{"formula": "corundum-type gallium sesquioxide", "case": "(0001) slab, 9.0 Å film", "xc": "HSE06@PBE", "E_vac − E_VBM [eV]": 7.98}
{"formula": "HfO2 (hafnium(IV) oxide)", "case": "(100) surface slab, about 7 Å thick", "xc": "DFT-HSE06", "E_vac − E_VBM [eV]": 6.81}
{"formula": "ordered CdSe0.5Te0.5", "sg": "R3m", "case": "(11-20) slab, 4.5 Å film", "xc": "DFT-PBE", "E_vac − E_VBM [eV]": 5.48}
{"formula": "wurtzite magnesium monoxide", "case": "(10-10) slab, 14.3 Å film", "xc": "DFT-HSE06", "E_vac − E_VBM [eV]": 6.53, "measured": "MgO (Fm-3m): ionisation energy = 6.7 eV (MIES)"}
{"formula": "wurtzite ZnSe", "sg": "P63mc", "case": "(10-10) surface, 6.9 Å film", "xc": "DFT (LDA)", "E_vac − E_VBM [eV]": 5.74, "measured": "ZnSe (F-43m): ionisation energy = 6.7 eV (approximate value)"}
{"formula": "ordered Mg0.5Zn0.5O", "sg": "R-3m", "case": "(11-20) slab, 5.9 Å film", "xc": "DFT-PBE", "E_vac − E_VBM [eV]": 4.57}
{"formula": "Sc2Sb2Se2STe3", "case": "sheet", "xc": "DFT-PBE", "remark": "doubtful", "E_vac − E_VBM [eV]": 5.38}
{"formula": "NaLaO2 (sodium lanthanum oxide)", "sg": "I4_1/amd", "case": "(110) slab, 10.2 Å film", "xc": "LAK", "E_vac − E_VBM [eV]": 3.75}
{"formula": "galena (PbS)", "sg": "Fm-3m", "case": "(001) surface, 15.0 Å film", "xc": "DFT-PBE", "E_vac − E_VBM [eV]": 4.41, "measured": "PbS (Fm-3m): ionisation energy = 5 eV (photoemission threshold)"}
{"formula": "baddeleyite-type TaNO", "case": "(001) slab, 10.3 Å film", "xc": "vdW-DF-C09", "E_vac − E_VBM [eV]": 6.84}
{"formula": "thortveitite (scandium pyrosilicate)", "sg": "C2/m", "case": "(110) slab, 10.3 Å film", "xc": "DFT-PBE", "E_vac − E_VBM [eV]": 7.17}
{"formula": "Bi3Sb3Se3TeS5", "case": "sheet", "xc": "DFT-r2SCAN", "remark": "doubtful", "E_vac − E_VBM [eV]": 5.68}
{"formula": "Cl6 Fe1 Sc1", "sg": "R3", "case": "2D slab, 1 layer", "xc": "rev-vdW-DF2", "E_vac − E_VBM [eV]": 7.52}
{"formula": "Al3NAs2", "sg": "I-4m2", "case": "(100) surface, 9.4 Å film", "xc": "revTPSS", "E_vac − E_VBM [eV]": 4.74}
{"formula": "Na2MnCl4", "sg": "Pbam", "case": "(010) surface, 17.6 Å film", "xc": "revPBE", "E_vac − E_VBM [eV]": 5.11}
{"formula": "N2 Sc1 Y1", "sg": "P4/mmm", "case": "(110) slab, 7.0 Å film", "xc": "DFT-PBEsol", "E_vac − E_VBM [eV]": 3.17}
{"formula": "ordered GaSe0.5S0.5", "sg": "P-3m1", "case": "2D slab, 1 layer", "xc": "HSE06@PBE", "remark": "doubtful", "E_vac − E_VBM [eV]": 6.68}
{"formula": "O4 Ti1 V1", "sg": "Cmmm", "case": "(100) slab, 12.8 Å film", "xc": "r2SCAN+D3(BJ)-ATM", "E_vac − E_VBM [eV]": 6.06}
{"formula": "Li4CaMgSi2", "sg": "R3m", "case": "(11-20) surface, 11.2 Å film", "xc": "r2SCAN+D4", "E_vac − E_VBM [eV]": 3.68}
{"formula": "Na2O", "sg": "Fm-3m", "case": "(111) surface, 19.2 Å film", "xc": "DFT-r2SCAN", "E_vac − E_VBM [eV]": 3.16}
{"formula": "ordered Zn0.5Cd0.5O", "case": "(110) surface slab, about 9 Å thick ({100} on the underlying cubic axes), with Ca for the outermost Cd", "xc": "HSE03", "E_vac − E_VBM [eV]": 4.53}
{"formula": "KAlMo2O8 (potassium aluminium molybdate)", "sg": "P-3m1", "case": "(10-10) slab, 9.7 Å film", "xc": "DFT-r2SCAN", "E_vac − E_VBM [eV]": 6.61}
{"formula": "SiGeO4", "sg": "P-421m", "case": "(100) surface, 6.5 Å film", "xc": "DFT-PBE", "E_vac − E_VBM [eV]": 8.44}
{"formula": "monoclinic InGaO3", "sg": "C2/m", "case": "(100) slab, 6.5 Å film", "xc": "revPBE+D3(BJ)", "E_vac − E_VBM [eV]": 6.70}